## interface of InAlAs (6.25% In) with Al₀.₁₂₅Ga₀.₈₇₅As₀.₈₁₂₅P₀.₁₈₇₅ grown on GaP₀.₆₂₅Sb₀.₃₇₅(001)
HSE06+SOC results
conduction band step from In₀.₀₆₂₅Al₀.₉₃₇₅As to Al₀.₁₂₅Ga₀.₈₇₅As₀.₈₁₂₅P₀.₁₈₇₅: -0.045 eV
valence band step from Al₀.₁₂₅Ga₀.₈₇₅As₀.₈₁₂₅P₀.₁₈₇₅ to In₀.₀₆₂₅Al₀.₉₃₇₅As: -0.426 eV
calculated Eg(In₀.₀₆₂₅Al₀.₉₃₇₅As): 1.974 eV
calculated Eg(Al₀.₁₂₅Ga₀.₈₇₅As₀.₈₁₂₅P₀.₁₈₇₅): 1.502 eV

## film of Hf₅Ge₃ (10-10) (P6₃/mcm) on WSe₂ (0001) (P6₃/mmc)
r2SCAN+rVV10 results
remark: this method failed a lab check: work of separation
W_sep: 1.29 J/m2

## LaIr5 on GaAs(001)
r2SCAN with HSE06 band edges results
remark: this method failed its lab check
Ec − EF at the interface: 0.54 eV
EF − Ev at the interface: 0.68 eV

## film of La₁₀Si₈O₃ (10-10) (P6/mmm) on LaPd₃ (110) (Pm-3m)
r2SCAN+rVV10 results
W_sep: 2.95 J/m2
shortest distance across the interface: 2.37 Å
contact potential across the interface: -1.22 eV